First-principles data

We ran rev-vdW-DF2 on the surface reaction Ta(CH3)3Cl2* + H* ⟶ Ta(CH3)2Cl2* + CH4* over Si-terminated TaSi2(10-12) with 13.8 nm⁻² of preadsorbed H (slab cell with a surface area of 1.53 nm²) (remark: the surface itself rearranges; the layer rearranges into a higher form than its reference, and a lower one may exist) and found that its breaking Ta-C bond distance at the TS is 2.36 angstrom, its C–H distance in the transition state, forming bond is 1.49 angstrom, its imaginary frequency of the transition state (magnitude, rigid slab) is 859 1/cm, its q_ads(TS), net Bader charge is -0.14 e and its zero-point energy contribution to the forward activation barrier is -0.01 eV.